Within BLYP, Li2PdI6 (I4/mmm) (remark: doubtful: it includes the strain energy of another functional's geometry) is found to have an energy of formation of -0.4 eV per atom.